DFT results

compound	space group	case	functional	result	measured
NpAgLiCl6	P-31c, no. 163	-	r²SCAN+rVV10	minimum Li–Cl interatomic distance 2.55 Å; minimum Np–Cl interatomic distance 2.61 Å; minimum Ag–Cl interatomic distance 2.72 Å	-
kieserite (MgSO<sub>4</sub>·H<sub>2</sub>O)	-	-	GW (G0W0 from r²SCAN)	theoretical min. direct gap 9.62 eV; renormalisation factor Z at the valence-band maximum 0.82; CBM quasiparticle weight Z 0.88	-
ordered Mg<sub>0.5</sub>Zn<sub>0.5</sub>In	R-3m	-	r2SCAN	orbital-resolved DOS at E<sub>F</sub> for Zn 3d (eV⁻¹ per Zn atom) 0.008; orbital-resolved DOS at E<sub>F</sub> for In 5s (eV⁻¹ per In atom) 0.092; orbital-resolved DOS at E<sub>F</sub> for In 5p (eV⁻¹ per In atom) 0.37	-
Sr<sub>2</sub>Pd<sub>4</sub>GaAs<sub>3</sub>	P-4m2	-	r2SCAN	mean atomic volume 19.8 Å^3/atom	-
Na<sub>2</sub>UGeO<sub>6</sub>	P4<sub>2</sub>/m	-	HSE06	theoretical band gap 4.43 eV	-
Ca<sub>8</sub>As<sub>5</sub>I	I-4	-	r²SCAN+rVV10	mean atomic volume 26.0 Å^3/atom	-
Au<sub>5</sub>Zn<sub>2</sub>Al<sub>2</sub>	C2/m	-	r2SCAN	Al NQCC (absolute value) 2.24 MHz; highest Al NQR frequency 0.668 MHz	-
BaCuGa<sub>2</sub>	R-3m	-	r2SCAN	minimum Cu–Ga interatomic distance 2.53 Å; minimum Ba–Ga interatomic distance 3.45 Å	-
Ba<sub>3</sub>In<sub>2</sub>As<sub>4</sub>	C2/c	-	r²SCAN+rVV10	per-atom electron population of the occupied Ba(5p) states 6.0; centroid of the occupied Ba 5p PDOS (E<sub>VBM</sub> = 0) -13.41 eV; per-atom electron population of the occupied In(5s) states 1.1; centroid of the occupied In 5s PDOS (E<sub>VBM</sub> = 0) -5.96 eV; per-atom electron population of the occupied In(5p) states 1.9; per-atom electron population of the occupied As(4s) states 1.7	-
Mg2ZnSeS2	Cmc21	-	r2SCAN	E(VB) − E(VB−1) 0.00 eV	-
Heusler MgNi<sub>2</sub>Sn	-	-	r2SCAN	per-atom electron population of the occupied Ni(3d) states 9.1; occupied Ni 3d band center relative to the Fermi level -1.82 eV; per-atom electron population of the occupied Sn(5s) states 1.5; occupied Sn 5s band center relative to the Fermi level -8.61 eV; per-atom electron population of the occupied Sn(5p) states 3.5; occupied Sn 5p band center relative to the Fermi level -4.04 eV	-
Ca<sub>3</sub>Cd<sub>3</sub>CoO<sub>8</sub>	R-3m	-	r²SCAN+U	Weiss temperature θ<sub>W</sub> -3.2 K	-
Y<sub>3</sub>BiSb<sub>2</sub>	P-3m1	-	r²SCAN+rVV10	occupied Sb 5s band center relative to the Fermi level -9.20 eV; per-atom electron population of the occupied Sb(5p) states 3.9; occupied Sb 5p band center relative to the Fermi level -2.36 eV	-
α-BP<sub>3</sub>N<sub>6</sub>	-	-	r2SCAN	mean atomic volume 9.6 Å^3/atom	-
Ba<sub>4</sub>N<sub>2</sub>HI	R-3m	-	r²SCAN+rVV10	m<sub>h</sub>* (ab plane) 1.7 m₀; hole effective mass along the c axis 2.2 m₀	-
Sc<sub>2</sub>ZrIr<sub>2</sub>	P-3m1	193Ir Mössbauer resonance	r2SCAN	Ir Mössbauer shift δ (w.r.t. Ir metal) 2.27 mm/s	-
MgPt3Zn2	P4/mmm	-	r2SCAN	N(E<sub>F</sub>) 0.20 per eV per atom	-
TiFeCoZn	Pmmm	-	r2SCAN	Re ε<sub>r</sub> at 633 nm wavelength 6.4; imaginary part of the relative permittivity at 633 nm 26	-
Ag4HfSe4	I-42m	-	r²SCAN+rVV10	m<sub>h</sub>* (ab plane) 1.1 m₀; hole effective mass along the c axis 14 m₀	-
CrVO4-type InPO<sub>4</sub>	-	-	HSE06	theoretical min. direct gap 4.75 eV; theoretical E<sub>gap</sub> with SO coupling 4.46 eV	band gap 4.5 eV (orthorhombic)
Na<sub>2</sub>PbP<sub>2</sub>O<sub>7</sub>	P-1	-	HSE06	theoretical band gap 5.62 eV	-
La2CrO5	Pnma	-	r²SCAN+U	energy above the hull (EAH) 41 meV/atom; crystal density 5.63 g/cm3	-
CaNiCN	P4/nmm	-	r2SCAN	Ni NQCC (absolute value) 6.26 MHz; highest Ni NQR frequency 3.13 MHz; zz component of the C electric-field-gradient tensor in its principal axis system -2.52 ×10²¹ V/m²; η of the EFG at C 0.00; zz component of the N electric-field-gradient tensor in its principal axis system 0.60 ×10²¹ V/m²; η of the EFG at N 0.00	-
MnOF	R-3m	-	HSE06	theoretical band gap 2.32 eV	-
MgNiCuZn	F-43m	-	r2SCAN	per-atom electron population of the occupied Ni(3d) states 9.1; occupied Ni 3d band center relative to the Fermi level -1.58 eV; per-atom electron population of the occupied Cu(3d) states 9.8; occupied Cu 3d band center relative to the Fermi level -3.35 eV; per-atom electron population of the occupied Zn(3d) states 10; occupied Zn 3d band center relative to the Fermi level -7.37 eV	-
Sc<sub>2</sub>ZrNi<sub>3</sub>Al<sub>3</sub>	Amm2	-	r2SCAN	orbital-resolved DOS at E<sub>F</sub> for Sc 3d (eV⁻¹ per Sc atom) 0.71; orbital-resolved DOS at E<sub>F</sub> for Zr 4d (eV⁻¹ per Zr atom) 0.78; orbital-resolved DOS at E<sub>F</sub> for Ni 3d (eV⁻¹ per Ni atom) 0.39; orbital-resolved DOS at E<sub>F</sub> for Al 3p (eV⁻¹ per Al atom) 0.51	-
Bi<sub>3</sub>Mn<sub>4</sub>O<sub>12</sub>(NO<sub>3</sub>)	P312	-	r²SCAN+U+rVV10	energy offset ΔE to the next same-spin valence band 0.44 eV	-
TaNb<sub>14</sub>Pd	Cmmm	-	r2SCAN	zz component of the Ta electric-field-gradient tensor in its principal axis system 26.2 ×10²¹ V/m²; η of the EFG at Ta 0.25; Ta NQCC (absolute value) 2006 MHz; highest Ta NQR frequency 427 MHz; zz component of the Pd electric-field-gradient tensor in its principal axis system 3.18 ×10²¹ V/m²; η of the EFG at Pd 0.30	-
CsMnMoCl<sub>6</sub>	P312	-	r²SCAN+U+rVV10	effective valence band density of states (300 K) 5.8e+20 per cm³; energy offset ΔE to the next same-spin valence band 0.00 eV; separation of the valence-band edges of the two spin channels 1.24 eV	-
Ba<sub>2</sub>Sr<sub>4</sub>Bi<sub>3</sub>F<sub>2</sub>	I4/mmm	-	r²SCAN+rVV10	worst-axis resistivity scaling figure of merit ρ<sub>0</sub> × λ 570 ×10⁻¹⁶ Ω m²; current spin polarization 24 %	-
Ta14WRu	Cmmm	-	r2SCAN	spectral width of the hyperbolic regime 0.00 eV; avg. Im ε<sub>inter</sub> for λ from 800 to 2500 nm 38	-
La2IrPd3Ga4	P-4m2	-	r2SCAN	400–700 nm absorption cross section per volume of a sphere in water in the small-particle limit 24 μm²/μm³; 700–1350 nm absorption cross section per volume of a sphere in water in the small-particle limit 5.2 μm²/μm³	-